First-principles data

C₈H₁₀FNO (P1̄) by evGW@r2SCAN → computed lowest direct bandgap 6.452 eV
Pt₄NiCd (P4/mmm) by HSE06 (remark: doubtful) → net magnetization 0.29 μB per atom
copper(I) telluride (C2/m) by LDA → computed band gap 0.00 eV [experiment: Cu2Te (hexagonal): band gap = 1.1 eV (300 K, direct, uncertain)]
Sc2MnCo3 (P-3m1) by PBEsol → ΔHf -0.21 eV/atom